- ZnO (space group R3m), -3% biaxial strain in the (10-10) plane: HSE06 theoretical lowest direct band-gap energy E_dir 2.406 eV, strain energy Es 13.88 meV per atom, average in-plane stress (tensile positive) -5.913 GPa; vs observed: unstrained ZnO (P63mc): band gap = 3.2 eV (300 K)
- CsTaF6 (space group R-3): DD-r2SCANH theoretical lowest direct band-gap energy E_dir 13.05 eV
- ScNaCs₂Cl₆ double perovskite, ε_biax = +2% in the (001) plane, all other strains zero: HSE06 theoretical lowest direct band-gap energy E_dir 5.545 eV, strain energy Es 3.288 meV per atom, average in-plane stress (tensile positive) 0.820 GPa
- Al₂Ga₂Se₃S (space group P3m1, no. 156), at a pressure of 1 GPa: HSE06@PBE theoretical lowest direct band-gap energy E_dir 2.267 eV